First-principles data

C [Fd-3m, cubic], recoiling C atom, primary knock-on atom with 4 bonds to C, given 35.7 eV of kinetic energy along [-1 0.19 0], 47° from head-on with a bonded neighbor, aimed 0.7 Å wide of the C atom 3.5 Å ahead, one 184-atom simulation at 0 K
functional: r2SCAN molecular dynamics
recoil atom displacement after 2.41 fs: 0.56 Å
recoil atom displacement after 3.47 fs: 0.78 Å
recoil atom displacement after 5.24 fs: 1.11 Å
recoil atom displacement after 7.22 fs: 1.44 Å
recoil atom displacement after 11.22 fs: 1.97 Å
recoil atom displacement after 16.85 fs: 2.28 Å

CSi [P63mc, hexagonal], recoiling Si atom, 4H polytype, PKA on one of the inequivalent sites with 4 C nearest neighbors, 192-atom supercell at 0 K, recoil toward a bonded neighbor about 3° off that bond axis, 3° from the closest bond direction, 109° from the c axis, impact parameter 0.1 Å with the C atom 1.9 Å ahead, single trajectory at a PKA energy of 22.6 eV
functional: r2SCAN molecular dynamics
recoil atom displacement after 3.61 fs: 0.44 Å
recoil atom displacement after 5.44 fs: 0.63 Å
recoil atom displacement after 7.38 fs: 0.78 Å
recoil atom displacement after 11 fs: 0.94 Å
recoil atom displacement after 16.68 fs: 1.05 Å
recoil atom displacement after 24.84 fs: 1.09 Å

Ge [Fd-3m], recoiling Ge atom, bonded to 4 Ge, 144-atom cell at 0 K, kicked about 3° off [110], 37° from pointing at a bonded neighbour, on a line that passes 0.2 Å from the Ge atom 4.0 Å ahead, one trajectory after a recoil of 32.6 eV
functional: r2SCAN molecular dynamics
recoil atom displacement after 6.09 fs: 0.56 Å
recoil atom displacement after 8.6 fs: 0.78 Å
recoil atom displacement after 12.54 fs: 1.12 Å
recoil atom displacement after 18.22 fs: 1.56 Å
recoil atom displacement after 27.14 fs: 2.20 Å
recoil atom displacement after 39.27 fs: 2.90 Å

HfO2, recoiling O atom, monoclinic baddeleyite structure, axes a < b < c, β = 99°, bonded to 3 Hf, 192-atom cell at 0 K, kicked along [0.79 -1 0.68], 33° from pointing at a bonded neighbour, on a line that passes 1.0 Å from the O atom 2.6 Å ahead, one trajectory after a recoil of 29.7 eV
functional: r2SCAN molecular dynamics
recoil atom displacement after 2.97 fs: 0.55 Å
recoil atom displacement after 4.18 fs: 0.76 Å
recoil atom displacement after 5.44 fs: 0.94 Å
recoil atom displacement after 8.34 fs: 1.28 Å
recoil atom displacement after 12.16 fs: 1.70 Å
recoil atom displacement after 18.36 fs: 2.39 Å

AlN [P63mc, hexagonal], recoiling N atom, wurtzite lattice, 4 Al nearest neighbours, simulation cell of 192 atoms at 0 K, initial velocity at roughly 3° to [000-1] and 3° to the direction towards a bonded neighbour, along a line passing 0.1 Å from the Al atom 1.9 Å in front, a single 117 eV recoil event
functional: r2SCAN molecular dynamics
recoil atom displacement after 2.25 fs: 0.87 Å
recoil atom displacement after 3.47 fs: 1.21 Å
recoil atom displacement after 5.23 fs: 1.28 Å
recoil atom displacement after 7.95 fs: 1.03 Å
recoil atom displacement after 11.56 fs: 0.79 Å
recoil atom displacement after 17.52 fs: 0.67 Å

N4Si3, recoiling N atom, β-Si3N4 type, PKA site: off 3-fold axes, CN = 3 (Si), cell: 182 atoms, 0 K, recoil angle to [11-20] ≈ 3°, to a PKA→neighbor bond vector = 60°, impact parameter b = 1.4 Å for N at 2.5 Å along the recoil direction, E_PKA = 24.8 eV, one trajectory
functional: r2SCAN molecular dynamics
recoil atom displacement after 26.78 fs: 3.28 Å
recoil atom displacement after 39.28 fs: 3.95 Å
recoil atom displacement after 58.03 fs: 4.62 Å
recoil atom displacement after 86.48 fs: 5.03 Å
recoil atom displacement after 129.68 fs: 4.68 Å
recoil atom displacement after 197.01 fs: 4.50 Å

ordered Si0.5Ge0.5 [F-43m, cubic], recoiling Ge atom, primary knock-on atom with 4 bonds to Si, given 20.6 eV of kinetic energy along [1 0.08 0.09], 55° from head-on with a bonded neighbor, aimed 1.4 Å wide of the Si atom 4.4 Å ahead, one 144-atom simulation at 0 K
functional: r2SCAN molecular dynamics
recoil atom displacement after 59.36 fs: 3.42 Å
recoil atom displacement after 88.63 fs: 3.95 Å
recoil atom displacement after 132.4 fs: 3.91 Å
recoil atom displacement after 196.99 fs: 4.17 Å
recoil atom displacement after 297.48 fs: 5.78 Å
recoil atom displacement after 446.68 fs: 5.29 Å

Si [Fd-3m, cubic], recoiling Si atom, PKA bonded to 4 Si, 144-atom supercell, T = 0 K, recoil about 3° off [211] and 22° from the direction to a bonded neighbor, impact parameter 0.9 Å with the Si atom 2.2 Å ahead, single trajectory at a PKA energy of 15.7 eV
functional: r2SCAN molecular dynamics
recoil atom displacement after 37.19 fs: 1.80 Å
recoil atom displacement after 55.62 fs: 2.22 Å
recoil atom displacement after 83.08 fs: 2.68 Å

Al2O3, recoiling Al atom, corundum structure, PKA coordinated by 6 O, 190-atom supercell, T = 0 K, recoil direction about 3° from [11-20] and 29° from the direction to a bonded neighbor, impact parameter 0.2 Å with the Al atom 4.8 Å ahead, single trajectory at a PKA energy of 42.8 eV
functional: r2SCAN molecular dynamics
recoil atom displacement after 3.22 fs: 0.55 Å
recoil atom displacement after 5.19 fs: 0.86 Å
recoil atom displacement after 7.32 fs: 1.14 Å
recoil atom displacement after 10.71 fs: 1.50 Å
recoil atom displacement after 16.81 fs: 2.06 Å
recoil atom displacement after 24.56 fs: 2.36 Å